At the r2SCAN+rVV10 level, GeH4 on clean amorphous InGaZnO4 (molecularly adsorbed at 0.86 per nm²) (remark: one small patch, and a learned potential made the glass) shows a closest bonding distance of adsorbate H to surface Zn of 1.85 Å and a largest Δr(Ge–H) upon adsorption of 0.061 Å.
At the a collision-limit estimate on ωB97M-V//PBE0-D3(BJ) level, the gas-phase reaction RhCp(CO)(PF3) → RhCp(CO) + PF3 (remark: not checked against measurements; a ground state's spin is unsure) shows a log10 of an upper bound on the high-pressure rate constant in s⁻¹ at 200 °C of -5.6, a log10 of an upper bound on the high-pressure rate constant in s⁻¹ at 300 °C of -1.2 and a log10 of an upper bound on the high-pressure rate constant in s⁻¹ at 400 °C of 1.8.
According to r2SCAN ΔSCF on r2SCAN+rVV10 geometries, a Si atom (bonded to 3 O and C, and to O of the surface) of intact adsorbed Si(nPr)(OMe)3 on monoclinic HfO2(-111) hydroxylated to 2.3 bridged and 2.3 terminal OH groups/nm² (adsorption density 0.76 nm⁻²) (remark: not checked against measurements) has a core-level Si 2p3/2 binding-energy shift (relative to Si bonded to 3 O and C in gaseous Si(nPr)(OMe)3) of -0.05 eV, an initial-state part of the Si 2p3/2 shift (relative to Si bonded to 3 O and C in gaseous Si(nPr)(OMe)3) of 1.34 eV and a final-state (screening) part of the Si 2p3/2 shift (relative to Si bonded to 3 O and C in gaseous Si(nPr)(OMe)3) of -1.39 eV.
According to LC-ωPBE-D3(BJ)/SMD//B3LYP-D4 with no outer waters, the aqueous conversion of [Hf(C2F3O2)(OH)3(H2O)2] (distorted octahedral, singlet, ligand bound by 1 carboxyl O) to [Hf(C2F3O2)(OH)3(H2O)3] (capped octahedral, singlet, ligand bound by 1 carboxyl O) (balanced by liquid water; ligand, in any protonation state: trifluoroacetate) (remark: not checked against measurements) has a standard Gibbs energy difference (products − reactants) at 25 °C of 30.0 kJ mol⁻¹.
At the ωB97M-V/SMD//B3LYP-D4 level, the first intermediate in the aqueous cleavage of the Ga-O bond of Ga(OH)2(H2O)-OIn(OH)2(H2O) (a cluster model of an oxide of In, Ga, Zn or Sn, such as IGZO or ITO) by oxalic acid (3 further explicit waters, etchant at 1 mol/L, a path on which the metal first binds the new group; at this point: with the bond whole and a new group other than water on the metal) shows a Wiberg bond index (WBI) for the Ga-O bond to the departing group of 0.42, an intrinsic atomic orbital (IAO) charge on the Ga center of 1.32 e and an IAO partial charge of the leaving oxygen atom of -0.83 e.
According to DFT-LDA, rutile-phase TiO2 containing 2 Sc in place of Ti and 1 vacant O site per 16 formula units (lowest in energy of the arrangements tried, relaxed to σ_ij = 0, P1 space group, indexed on the ideal rutile cell with a ≤ b) (remark: the same calculation in r2SCAN+rVV10 missed its lab check; the rutile cell can't hold a distortion that may lower it; the cell is polar, so this may be a frozen ferroelectric's response; undoped rutile TiO2 comes out much too soft) has a soft phonon frequency for polarization along a of 165 cm^-1, a soft-mode frequency (E ∥ b) of 197 cm^-1, a soft phonon frequency for polarization along c of 39 cm^-1, an a-axis soft-mode contribution normalized to the a-axis ionic dielectric constant of 0.10, a b-axis soft-mode contribution normalized to the b-axis ionic dielectric constant of 0.16 and a soft-mode share of the c-axis lattice permittivity of 0.80.
At the DFT-LDA level, BaTiO3 perovskite (2 La_Ba + 1 Ba vacancy per 8 f.u.) (stress-free monoclinic Cm phase, most stable ordering found, pseudocubic frame with a ≤ b ≤ c) (remark: not checked against measurements) shows a unit-cell edge length a of 3.898 Å, a b-axis lattice constant of 3.900 Å, a c lattice parameter of 3.900 Å, a volume per f.u. of 59.29 Å^3 and a ⟨B–X–B⟩ angle (B = octahedral cation, X = bridging anion) of 172.2 degrees.
At the optB88-vdW//rev-vdW-DF2 level, the reaction Ru(chd)(CO)3(g) + 3 [AlH(CH3)2]2(g) → RuAl6(s) + chd(g) + 3 CO(g) + 6 CH3(g) + 6 CH4(g) (chd: 1,3-cyclohexadiene) (remark: this method missed its lab check, putting depositions too far uphill) shows a reaction energy (electronic) of 9.88 eV, a Gibbs reaction energy at 200 °C, all gases at 1 bar each of 2.21 eV, a Gibbs reaction energy at 300 °C, all gases at 1 bar each of 0.70 eV and a Gibbs reaction energy at 400 °C, all gases at 1 bar each of -0.78 eV.
At the r2SCAN+rVV10 level, the etch step *Zn + *OH + HCl(g) → *Zn-Cl + H2O(g) (HCl turning OH into H2O; once the site has reacted with 1 HCl) on bare (10-10) surface of wurtzite ZnO (cell area 1.34 nm²) shows a ZPE contribution to the overall reaction energy (reactants and products both separated) of 0.04 eV.
According to transition-state theory on r2SCAN+rVV10, the reaction HfCl4 → HfCl3* + Cl* at a full inhibitor layer of pyridine (bound by pyridine → C5H4N* + ½ H2; 4.7 per nm²), less one molecule per cell, on clean W(110) (10 Pa gas pressure, 1.48 nm² cell) (remark: not checked against measurements; a higher saddle may lie on the way; the inhibitors move aside, over an unknown barrier; the product can fall back, so it assumes a further step that takes 1 s; with estimated vibrations) has a common logarithm of the net per-site reaction rate in s⁻¹ at 150 °C, competition from other reactions ignored of -19.2, a common logarithm of the net per-site reaction rate in s⁻¹ at 250 °C, competition from other reactions ignored of -15.4 and a common logarithm of the net per-site reaction rate in s⁻¹ at 350 °C, competition from other reactions ignored of -12.8.
According to hybrid DFT (HSE06), the vacancy-Si pair (VO–SiAl) in alpha-Al2O3 [R-3c, rhombohedral] (charge -2, spin 1/2, about C1 symmetry, nucleus: O with 4 Al at 1.85 to 1.97 Å, 2.96 Å from the atom with the most spin) has a net p-electron spin within the atom's projector augmented-wave sphere of 0.014 electrons.
According to B2GP-PLYP-D3(BJ)//ωB97X-D3(BJ), the gas-phase dissociative ionization e⁻ + iPrCp → C5H4 (SMILES [C]1C=CC=C1) + iPr⁺ + 2 e⁻ (parent molecule: isopropylcyclopentadienyl radical) (remark: not checked against measurements) has a thermodynamic energy threshold E_thr at 0 K of 11.64 eV.
According to optB88-vdW//rev-vdW-DF2, a (102) slab of Ir1 Si1 [Pnma, orthorhombic] (outer planes as cut: Si/Ir/Si/Ir at depths of 0.0/0.1/0.4/1.0 Å, axes: 5.6 × 3.3 × 6.3 Å) (remark: not checked against measurements) has a surface energy γ of 2.7 J/m2.
According to DFT (r2SCAN), polar o-Hf0.5Zr0.5O2 with 3.12% of the cations replaced by Mn and 1.56% of the O sites left vacant as compensation (unstressed, one Zr16Hf15MnO63 SQS, uniform polarization inversion, SA-type oxygen displacement across the cation planes, Pbcm structure on the path) (remark: the same calculation in r2SCAN+rVV10 missed its lab check; real films switch at far lower fields) has an intrinsic coercive field from the maximum slope of the switching path, forward of 16.4 MV/cm and a theoretical intrinsic coercivity from the steepest slope of the polarization-reversal path, backward of 16.4 MV/cm.
At the optB88-vdW//rev-vdW-DF2 level, the reaction Mo(PhEt)* → Mo* + PhEt* on Mo(110) precovered with 8.0 O per nm² (1.12 nm² cell, PhEt: ethylbenzene) (remark: the same calculation in rev-vdW-DF2 missed its lab check on clean surfaces' barriers; the clean surface was searched harder than the layer; only an estimate, as no saddle converged; it binds differently on the clean surface) shows a transition-state energy relative to that on the clean surface, both referenced to the gas phase of 2.32 eV.
At the r2SCAN ΔSCF level, an O atom (neighbours Ga at 1.86 Å (which has 4 O), Zn at 2.03 Å (4 O), Zn at 2.07 Å (4 O), In at 2.30 Å (4 O); 2.62 Å from the defect) at an O vacancy (charge 0; the missing O was bonded to 1 In, 1 Ga and 2 Zn; nearest metals Ga at 1.6 Å, In at 1.7 Å, Zn at 2.4 Å, Zn at 2.5 Å and Zn at 3.5 Å) in a-InGaZnO (In:Ga:Zn = 4:1:1) (remark: not checked against measurements; a learned potential made the glass) shows an O 1s core-level binding energy shift relative to the O average in the defect-free film of 0.41 eV.